First-principles data

According to r²SCAN, tetragonal Ba₅Ga₂Sb in I4/mcm has a calculated Eg of 0.0 eV.

At the r²SCAN level, monoclinic NaTi₅Se₈ in C2/m shows a calculated Eg of 0.0 eV.

According to r2SCAN+rVV10, tetragonal UBiSb in P4/nmm has a calculated Eg of 0.0 eV.

At the HSE level, CuAl2Te3I in Cm shows a calculated Eg of 2.0 eV.

According to r²SCAN, orthorhombic Ca₂Ga in Pnma has a calculated Eg of 0.0 eV.

According to HSE, tetragonal La₂Au₄Sn₃Ge in P4̄m2 has a calculated Eg of 0.0 eV.

According to HSE, rhombohedral BaSrTeS in R3m has a calculated Eg of 2.3 eV.

According to HSE, orthorhombic La₃BS₆ in Cmc2₁ has a calculated Eg of 2.7 eV.

At the HSE level, Ca3SiN3F in C2/c shows a calculated Eg of 3.6 eV.

According to HSE, trigonal GdFeTeO₆ in P3̄1c has a calculated Eg of 3.9 eV.

According to HSE, tetragonal Cs₂ReIBr₅ in I4mm has a calculated Eg of 2.7 eV.

According to HSE, monoclinic Cu₂Te₃ in C2/m has a calculated Eg of 0.0 eV.

At the HSE level, CePt2Sn in P63/mmc shows a calculated Eg of 0.0 eV.

At the HSE level, monoclinic C₉H₇NS₂ in P2₁/c shows a calculated Eg of 3.6 eV.

At the HSE level, rhombohedral NiMnI₄ in R3̄m shows a calculated Eg of 2.2 eV.

According to r²SCAN, trigonal Ba₃Sc₂NpO₉ in P3̄m1 has a calculated Eg of 2.3 eV.

According to HSE, monoclinic Cs₃SmU₂S₆ in C2/m (remark: 4f levels left out) has a calculated Eg of 0.4 eV.

According to HSE, orthorhombic vanadium(IV) oxide (VO₂) in Pnma has a calculated Eg of 2.3 eV. In experiments on VO2 (phase not stated), the band gap is 0.67 eV (semiconducting state, below transition).

According to HSE, orthorhombic SrLaAuTe₃ in Cmcm has a calculated Eg of 1.4 eV.

At the r²SCAN level, orthorhombic Sc₆Cu₂Zn in Immm shows a calculated Eg of 0.0 eV.

At the HSE level, monoclinic strontium metaphosphate (SrP₂O₆) in C2/c shows a calculated Eg of 7.6 eV. When SrP2O6 (amorphous) is measured, the optical gap is 6.8 eV (VUV transmission edge).

According to r²SCAN, hurlbutite (CaBe₂(PO₄)₂) has a calculated Eg of 6.7 eV.

According to HSE, trigonal SrNbV₂O₈ in P3̄m1 has a calculated Eg of 0.0 eV.

At the r2SCAN+rVV10 level, monoclinic Ac₂NSBr in C2/m shows a calculated Eg of 1.5 eV.